Computed values

| Formula | Space group | Theory | Result |
|---|---|---|---|
| BaLa$_5$Se$_8$ | I$\bar{4}$, no. 82 | r²SCAN+rVV10 | barium 5d density of states at the Fermi energy per eV per barium atom 0.39; lanthanum 5d density of states at the Fermi energy per eV per lanthanum atom 1.13; lanthanum 4f density of states at the Fermi energy per eV per lanthanum atom 0.40; selenium 4p density of states at the Fermi energy per eV per selenium atom 0.068 |
| MoNi$_2$Ir | I$\bar{4}$m2, no. 119 | r²SCAN | molybdenum 4d density of states at the Fermi energy per eV per molybdenum atom 1.02; nickel 3d density of states at the Fermi energy per eV per nickel atom 0.68; iridium 5d density of states at the Fermi energy per eV per iridium atom 0.49 |
| Ru2MnGa | P4/mmm | r²SCAN | ruthenium 4d density of states at the Fermi energy per eV per ruthenium atom 0.72; manganese 3d density of states at the Fermi energy per eV per manganese atom 0.35; gallium 4s density of states at the Fermi energy per eV per gallium atom 0.005; gallium 4p density of states at the Fermi energy per eV per gallium atom 0.097 |
| LaIrCd | Cmcm, no. 63 | r²SCAN | lanthanum 5d density of states at the Fermi energy per eV per lanthanum atom 0.40; lanthanum 4f density of states at the Fermi energy per eV per lanthanum atom 0.069; iridium 5d density of states at the Fermi energy per eV per iridium atom 0.42; cadmium 4d density of states at the Fermi energy per eV per cadmium atom 0.005 |
| WFeB$_3$ | Cmcm, no. 63 | r²SCAN | tungsten 5d density of states at the Fermi energy per eV per tungsten atom 0.59; iron 3d density of states at the Fermi energy per eV per iron atom 0.79; boron 2p density of states at the Fermi energy per eV per boron atom 0.080 |
| Y$_2$AgZn$_3$Al$_4$ | P$\bar{4}$m2, no. 115 | r²SCAN | yttrium 4d density of states at the Fermi energy per eV per yttrium atom 0.73; silver 4d density of states at the Fermi energy per eV per silver atom 0.064; zinc 3d density of states at the Fermi energy per eV per zinc atom 0.014; aluminum 3p density of states at the Fermi energy per eV per aluminum atom 0.30 |
| VSbS2 | C2/c | r²SCAN | vanadium 3d density of states at the Fermi energy per eV per vanadium atom 0.74; antimony 5s density of states at the Fermi energy per eV per antimony atom 0.053; antimony 5p density of states at the Fermi energy per eV per antimony atom 0.32; sulfur 3p density of states at the Fermi energy per eV per sulfur atom 0.14 |
| Ag$_4$InGa$_4$ | P4$_2$/nmc, no. 137 | r²SCAN | silver 4d density of states at the Fermi energy per eV per silver atom 0.049; indium 5s density of states at the Fermi energy per eV per indium atom 0.092; indium 5p density of states at the Fermi energy per eV per indium atom 0.30; gallium 4s density of states at the Fermi energy per eV per gallium atom 0.080; gallium 4p density of states at the Fermi energy per eV per gallium atom 0.30 |